Computed values

compound; system; method; remark; result
thermal ALD of CuAl on Al/Cu-terminated η2-CuAl(001) (axes b < c < a) from Cu(P(CH3)3)(acac), then Al(CH3)3; doses: 10 Pa for 2 s then 100 Pa for 10 s, with 5 s purges, acac: acetylacetonate; a mean-field microkinetic model on rev-vdW-DF2 (worse than guessing on published processes); "this model missed its lab check; growth from the precursor alone may be false; the model has no sink for the precursor's carbon, so any that stays limits growth; saturation is unsure, as dense layers rebuild the surface; no growth of CuAl, with solid C favoured; that may be false, as this functional puts deposition too far uphill"; "net growth per cycle (GPC) of Al at 200 °C 0.00 atoms/nm²; net growth per cycle (GPC) of Cu at 200 °C 0.0066 atoms/nm²"
thermal atomic layer deposition of NiAl on the Al-terminated NiAl(100) surface from Ni(CH2CHCH2)Cp, followed by AlI₃ and then H₂; doses: 10 Pa for 2 s then 100 Pa for 10 s then 100 Pa for 10 s, with 5 s purges; a mean-field microkinetic model on RPBE//rev-vdW-DF2 (worse than guessing on published processes); "this model missed its lab check; growth from the precursor alone may be false; the precursor already loosens a ligand as it lands; the model has no sink for the precursor's carbon, so any that stays limits growth; self-limited growth, with solid C favoured"; "net growth per cycle (GPC) of Al at 400 °C 0.79 atoms/nm²; net growth per cycle (GPC) of Ni at 400 °C 0.83 atoms/nm²"
thermal ALD of CuAl2 on Al/Cu-terminated θ-CuAl2(101) from [Cu(Me-amd)]2, then AlCl3, then H2; doses: 10 Pa for 2 s then 100 Pa for 10 s then 100 Pa for 10 s, with 5 s purges, Me-amd: N,N'-dimethylacetamidinate; a mean-field microkinetic model on r2SCAN+rVV10//rev-vdW-DF2 (worse than guessing on published processes); "this model missed its lab check; growth from the precursor alone may be false; the precursor already loosens a ligand as it lands; the model has no sink for the precursor's carbon, so any that stays limits growth; saturation is unsure, as dense layers rebuild the surface; no growth of CuAl2, with solid AlN favoured; that may be false, as this functional puts deposition too far uphill; not yet steady; a gap in growth may be false, as a full layer can jam in the model"; "net growth per cycle (GPC) of Al at 300 °C 0.00 atoms/nm²; net growth per cycle (GPC) of Cu at 300 °C 0.011 atoms/nm²"
thermal ALD, film: Al₃Ti, starting surface: Al₃Ti(110), Al-terminated, pulse sequence: Ti(CH₃)Cl₃, AlCl₃, H₂; doses: 10 Pa for 2 s then 100 Pa for 10 s then 100 Pa for 10 s, with 5 s purges; a mean-field microkinetic model on optB88-vdW//rev-vdW-DF2 (worse than guessing on published processes); "this model missed its lab check; growth from the precursor alone may be false; the model has no sink for the precursor's carbon, so any that stays limits growth; saturation is unsure, as dense layers rebuild the surface; no growth of Al3Ti, with solid TiC favoured; that may be false, as this functional puts deposition too far uphill"; "net growth per cycle (GPC) of Al at 100 °C -0.023 atoms/nm²; net growth per cycle (GPC) of Al at 300 °C -0.16 atoms/nm²; net growth per cycle (GPC) of Ti at 300 °C -0.052 atoms/nm²"